First-principles data

Task: estimate the WC result for LaRh2Si2N (100) [I4/mmm] (slab thickness = 8.0 Å).
Answer: work function φ 3.7 eV